Computed values

5-layer stack of WS2 in AbA BcB CaC AcA CaC stacking, stacking listed bottom to top, anions in uppercase by optB86b-vdW (remark: not checked against measurements) -> lattice constant (fixed at the monolayer value) 3.168 Å, layer-layer binding energy per vdW interface 25.26 meV/Å^2, ΔV (top vacuum − bottom vacuum) -115.4 mV, perpendicular 2D polarization P⊥ (positive from bottom to top) -1.022 pC/m
a 5-layer stack of WSe2 in AbA BcB CbC BaB AbA stacking, sites lettered from the bottom, anions in capitals by optB86b-vdW (remark: not checked against measurements) -> lattice constant (fixed at the monolayer value) 3.297 Å, layer-layer binding energy per vdW interface 25.13 meV/Å^2, ΔV (top vacuum − bottom vacuum) -101.6 mV, perpendicular 2D polarization P⊥ (positive from bottom to top) -0.900 pC/m
van der Waals stack of 3 MoS₂ monolayers in an AbA–CaC–AbA arrangement, stacking listed bottom to top, anions in uppercase by optB86b-vdW (remark: not checked against measurements) -> lattice constant (fixed at the monolayer value) 3.161 Å, layer-layer binding energy per vdW interface 25.17 meV/Å^2, ΔV (top vacuum − bottom vacuum) 0.0 mV, perpendicular 2D polarization P⊥ (positive from bottom to top) 0.000 pC/m